In the lab, LiIO3 (P63) shows a density of 4.487 g/cm³ (298 K). Within r2SCAN+rVV10, hexagonal lithium iodate is found to have a ρ of 4.67 g/cm3, a decomposition energy (negative if stable) of -62 meV per atom and an energy of cohesion of 3.38 eV per atom. Within rev-vdW-DF2, orthorhombic Rb2K2H4O (Fmm2, no. 42) is found to have a ρ of 2.27 g/cm3 and a decomposition energy (negative if stable) of 24 meV per atom. Within r2SCAN+rVV10, LuBiTe (P4/nmm) is found to have a ρ of 9.99 g/cm3, a decomposition energy (negative if stable) of 49 meV per atom, an energy of cohesion of 4.23 eV per atom and a density of states at the Fermi energy of 0.14 per eV per atom. rhombohedral ZnCdLi2P2 (R3m, no. 160) was studied in r2SCAN, where its ρ equals 4.09 g/cm3, its decomposition energy (negative if stable) equals 17 meV per atom and its energy of cohesion equals 2.68 eV per atom. Within r2SCAN, trigonal Re2WRb4O12 (P-3m1, no. 164) is found to have a ρ of 4.87 g/cm3, a decomposition energy (negative if stable) of 24 meV per atom and an energy of cohesion of 5.31 eV per atom. rhombohedral GaAg (R-3m, no. 166) was studied in PBEsol, where its ρ equals 8.88 g/cm3 and its density of states at the Fermi energy equals 0.34 per eV per atom. Within r2SCAN, orthorhombic Ga2ErCa3 (Pmc2_1, no. 26) (no spin) is found to have a ρ of 4.29 g/cm3 and a density of states at the Fermi energy of 0.676 per eV per atom. Measurements on BiOF (P4/nmm) find a density of 9.21 g/cm³ (zavaritskite, calculated from X-ray cell). Within r2SCAN+D4, zavaritskite (BiOF) (P4/nmm) is found to have a ρ of 9.40 g/cm3 and a decomposition energy (negative if stable) of -28 meV per atom. rhombohedral CdNaBr3 (R3c, no. 161) was studied in r2SCAN+rVV10, where its ρ equals 4.42 g/cm3, its decomposition energy (negative if stable) equals 40 meV per atom and its energy of cohesion equals 2.69 eV per atom. Within r2SCAN, orthorhombic AlNaSe2 (Pna2_1, no. 33) is found to have a ρ of 3.25 g/cm3, a decomposition energy (negative if stable) of 9 meV per atom and an energy of cohesion of 3.65 eV per atom. Ca6Tl5F2 (I4/mmm) was studied in r2SCAN+rVV10, where its ρ equals 6.70 g/cm3, its decomposition energy (negative if stable) equals 21 meV per atom, its energy of cohesion equals 3.45 eV per atom and its density of states at the Fermi energy equals 0.42 per eV per atom. Zr2TiSi (I-4) was studied in PBE, where its ρ equals 5.56 g/cm3, its decomposition energy (negative if stable) equals 118 meV per atom, its energy of cohesion equals 6.03 eV per atom and its density of states at the Fermi energy equals 1.28 per eV per atom. Within r2SCAN+rVV10, orthorhombic SrCsPSe2S2 (Pnma, no. 62) is found to have a ρ of 3.95 g/cm3, a decomposition energy (negative if stable) of 16 meV per atom and an energy of cohesion of 3.85 eV per atom. tetragonal ZnK2GeS4 (P4_2/nnm, no. 134) was studied in r2SCAN+rVV10, where its ρ equals 3.18 g/cm3 and its energy of cohesion equals 3.52 eV per atom. Within r2SCAN+rVV10, L12 La3In (Pm-3m) is found to have a ρ of 6.90 g/cm3, a decomposition energy (negative if stable) of 5 meV per atom, an energy of cohesion of 4.23 eV per atom and a density of states at the Fermi energy of 1.30 per eV per atom. As measured, Rb2TiF6 (P-3m1) has a density of 3.6 g/cm³. Within r2SCAN, trigonal rubidium hexafluorotitanate (P-3m1, no. 164) is found to have a ρ of 3.84 g/cm3, a decomposition energy (negative if stable) of -56 meV per atom and an energy of cohesion of 4.81 eV per atom.